{"compound": "C₂H₆N₁₀S₂", "space_group": "P1̄, #2", "system": "biaxial ε∥ = +1%, (001) plane", "method": "optB88-vdW", "theoretical lowest direct band-gap energy E_dir [eV]": 2.313}
{"compound": "Sc4Mn2Fe2Si3Ge", "space_group": "Pm", "method": "PBEsol+DMFT", "largest long-lived d-shell local moment in the paramagnetic state [Bohr magnetons]": 2.757, "largest instantaneous d-shell moment m_inst [Bohr magnetons]": 3.135}
{"compound": "TaNi2P2", "space_group": "P-3m1", "method": "HSE06", "remark": "doubtful: it includes the strain energy of another functional's geometry", "E_form [eV/atom]": -0.71}
{"compound": "SrCaPd₈Sn₄", "space_group": "I422, #97", "system": "same cell size and shape as SrCaNi₈Sn₄", "method": "PBEsol+SOC", "density of states within about 0.4 eV of the Fermi energy [states/eV per atom]": 0.368}
{"compound": "orthorhombic perovskite potassium niobate", "system": "+1.5% [001]/[100] shear strain", "method": "r2SCAN", "remark": "doubtful: the cells may differ in a second way, such as a distortion that only some of them made, so their differences needn't come from the stated change", "theoretical lowest direct band-gap energy E_dir [eV]": 3.453}
{"compound": "Ni₂AgCu₅", "space_group": "C2/m, #12", "system": "biaxial ε∥ = +2%, (010) plane", "method": "r2SCAN", "density of states within about 0.2 eV of the Fermi energy [states/eV per atom]": 0.472, "spin polarization near the Fermi level [%]": -26.76, "largest on-site spin moment [Bohr magnetons]": 0.465}
{"compound": "InGeP", "space_group": "Cm", "method": "PBEsol", "E_form [eV/atom]": 0.10}
{"compound": "ZnMoH₆", "space_group": "R3̄m, #166", "method": "r2SCAN", "volume [Å³/atom]": 6.2}